DFT results

tetragonal HfPd14Cu in No. 123
functional: r2SCAN
hyperbolic bandwidth: 0.00 eV
average imaginary part of the interband relative permittivity (800–2500 nm): 55